## Hf5Zr2C3N4 [Cm], O substituting for N (site 3 of 4), 1 in 12
r2SCAN+D3(BJ) results
substitution energy: -1.49 eV

## tetragonal Mg4PtCu [I422], neutral platinum on the copper site, 48-atom cell
r2SCAN results
density of states within about 0.4 eV of the Fermi level: 0.362 states/eV per atom

## Hf8ZrTi3N4 [C2/m]
PBEsol results
energy of formation: -1.03 eV/atom

## PdAu3Ag5Sn3 [P3m1]
r2SCAN results
density of states within about 0.4 eV of the Fermi level: 0.325 states/eV per atom

## rhombohedral LaCr4Se8 [R-3m], substitutional manganese impurity at the chromium site (site 2 of 2), 1 in 8
LDA results
density of states within about 0.4 eV of the Fermi level: 0.492 states/eV per atom
spin polarisation near the Fermi level: 55.81 %
net spin moment of the cell: 22.71 μB
largest spin moment on one atom: 2.935 μB

## orthorhombic CuAgIn2Sn2Se8 [Imm2]
r2SCAN results
volume: 25.2 Å³/atom

## orthorhombic SrPdZn [Pnma]
r2SCAN results
density of states within about 0.4 eV of the Fermi level: 0.391 states/eV per atom
shear modulus (Hill average): 22.70 GPa
Young's modulus (Hill average): 60.31 GPa
Poisson's ratio (Hill average): 0.328
longitudinal speed of sound in a polycrystal: 3.707 km/s
transverse speed of sound in a polycrystal: 1.875 km/s

## monoclinic Cr2Si2O7 [C2/m], neutral oxygen vacancy (site 3 of 3), 33-atom cell
r2SCAN results
remark: not the ground state
mean outward shift of the defect site's first shell of neighbours: 0.077 Å
largest shift of a host atom: 0.896 Å

## monoclinic Zn3SeTe2 [Cc], (010) slab, 18.8 Å film
GAM results
electron affinity: 3.69 eV

## orthorhombic RbSr2BiO5 [Immm], (100) slab, 6.3 Å film
r2SCAN results
electron affinity: 2.96 eV

## ZnTe [P-1]
evGW0@r2SCAN results
theoretical band gap: 2.41 eV
measured: ZnTe (F-43m): band gap = 2.26 eV (298 K)

## C14 TiZn2, substitutional gallium impurity at the zinc site (12-fold site), 1 in 24
r2SCAN results
remark: doubtful
net spin moment of the cell: 16.27 μB

## rhombohedral ThOI2 [R3m], ultrathin sheet, 4 layers
HSE12 results
electron affinity: 3.78 eV

## RbAlSbH [R3m], (11-20) surface, 17.5 Å film
HSE06 results
ionization energy: 4.02 eV

## 2H-NbSe2, substitutional bromine impurity at the selenium site, 1 in 16
r2SCAN+D3(BJ) results
lattice constant a: 3.458 Å
lattice constant c: 12.95 Å
mean distance from the doped site to its 3 nearest neighbours: 2.719 Å
change in volume per atom: 0.428 %

## cubic MgInBi [F-43m], neutral indium interstitial, 24-atom cell, from the pure elements
AM05 results
remark: doubtful: it includes the strain energy of another functional's geometry
defect formation energy: 0.70 eV

## trigonal In5GaTe4Se2 [P3m1]
mBEEF results
density of states within about 0.4 eV of the Fermi level: 0.411 states/eV per atom

## delafossite LaCuO2, substitutional beryllium impurity at the copper site, 25% Be
r2SCAN results
remark: doubtful: the moment doesn't fit the electron count, so bands are partly filled on this k-mesh
net spin moment of the cell: 0.852 μB
largest spin moment on one atom: 0.025 μB

## Zr3TiNb2N6 [P1], neutral Zr vacancy (site 3 of 3), 24-atom cell, from the pure elements
r2SCAN results
defect formation energy: 2.14 eV

## B2CV6 [R-3]
r2SCAN results
density of states within about 0.4 eV of the Fermi level: 0.708 states/eV per atom

## tetragonal Na15PbLi16S16 [I4mm]
r2SCAN+rVV10 results
theoretical widest gap near the Fermi level: 2.053 eV
theoretical gap between filled and empty levels: 0.874 eV

## orthorhombic TaNb2Ru5 [Pbam]
PET-MAD-S 1.6 (machine-learned potential) results
remark: without LO-TO splitting
top optical phonon: 251 cm-1

## monoclinic Pb4SnS4Se [Cm], (010) slab, 8.4 Å film
HSE03 results
ionization energy: 4.78 eV

## ScAlO3, (010) thin film, about 8 Å thick (on the ordered crystal's own axes), with Y for the outermost Sc
HISS+SOC results
theoretical smallest direct gap: 5.338 eV